Calculated properties

## Ir$_{2}$Zn$_{2}$Ga (P4/mbm, #127)
r²SCAN results
plasma frequency ω$_{p}$: 4.70 eV
Fermi-surface rms average of v$_{F}$: 6.71 ×10⁵ m/s
ρ·λ: 17.7 ×10⁻¹⁶ Ω m²
lowest Drude plasma frequency: 2.63 eV
maximum plasma energy ħω_p: 7.23 eV
figure of merit ρλ along the optimal transport axis: 7.66 ×10⁻¹⁶ Ω m²

## YWN$_{3}$ (Cmcm, #63)
r²SCAN results
4d orbital population per Y atom (occupied states): 1.3
normalized first moment of the occupied Y 4d projected density of states about the VBM: -3.36 eV
5d orbital population per W atom (occupied states): 3.5
normalized first moment of the occupied W 5d projected density of states about the VBM: -4.30 eV
2p orbital population per N atom (occupied states): 4.1
normalized first moment of the occupied N 2p projected density of states about the VBM: -3.02 eV

## BaCaMg$_{2}$Si$_{2}$ (P$\bar{3}$m1, #164)
r²SCAN results
ρλ along the worst axis: 109 ×10⁻¹⁶ Ω m²

## BaSrAs2 (Cm)
r²SCAN+rVV10 results
ε$_{2}$^inter(3 eV): 7.1
ε$_{2}$^inter(5 eV): 8.2

## KScP2S6 (Fdd2)
r²SCAN+rVV10 results
electron density-of-states effective mass: 7.9 m_0
CB effective density of states at room temperature: 5.6e+20 per cm³
gap to the next-higher conduction band: 0.00 eV
hole effective mass m$_{p}$*: 3.0 m_0
effective hole mass for density of states calculations: 6.5 m_0
effective valence band density of states (300 K): 4.2e+20 per cm³

## PbC$_{10}$N$_{2}$H$_{8}$Br$_{2}$ (C2/m, #12)
HSE06 results
computed band gap E$_{g}$: 3.02 eV

## BaLaIr (P$\bar{3}$m1, #164)
r²SCAN+rVV10 results
5p orbital population per Ba atom (occupied states): 5.9
occupied Ba 5p band centre relative to E$_{F}$: -14.18 eV
5d orbital population per La atom (occupied states): 2.3
occupied La 5d band centre relative to E$_{F}$: -2.46 eV
4f orbital population per La atom (occupied states): 0.2
occupied La 4f band centre relative to E$_{F}$: -2.42 eV

## RhV$_{4}$S$_{8}$ (P$\bar{1}$, #2)
r²SCAN results
elastic tensor component C$_{45}$: 2.1 GPa
elastic tensor component C$_{46}$: 1.8 GPa
elastic tensor component C$_{56}$: 5.0 GPa

## AgIn$_{8}$Bi$_{2}$ (C2/m, #12)
r²SCAN results
L* value: 92
a*: 0.00
CIE 1976 b* coordinate: 0.00
chroma in the CIE L*a*b* colour space: 0.00

## Sr$_{2}$Pt$_{3}$AgZn$_{4}$ (P$\bar{4}$m2, #115)
r²SCAN results
ε′(633 nm): -10
Im(ε) at 633 nm: 17

## YWN$_{2}$ (Pnma, #62)
r²SCAN results
4d orbital population per Y atom (occupied states): 1.6
occupied Y 4d band centre relative to E$_{F}$: -3.84 eV
5d orbital population per W atom (occupied states): 4.2
occupied W 5d band centre relative to E$_{F}$: -3.69 eV
2p orbital population per N atom (occupied states): 4.1
occupied N 2p band centre relative to E$_{F}$: -4.29 eV

## In$_{2}$TeSe (I4$_{1}$/amd, #141)
r²SCAN+rVV10 results
computed band gap E$_{g}$: 0.00 eV

## DyAgSb$_{2}$ (P4/nmm, #129)
r²SCAN results
5p orbital population per Sb atom (occupied states): 3.6
occupied Sb 5p band centre relative to E$_{F}$: -2.86 eV

## PtCuAu$_{2}$ (P4/mmm, #123)
r²SCAN results
cell volume per atom: 15.5 Å³ per atom

## Co7Zn (Fm-3m)
r²SCAN results
saturation magnetization: 1.63 T
spin polarization of the density of states at the Fermi level: -75 %

## Ca2CuAs2 (C2/m)
r²SCAN results
ε$_{2}$^inter(3 eV): 14
ε$_{2}$^inter(5 eV): 7.4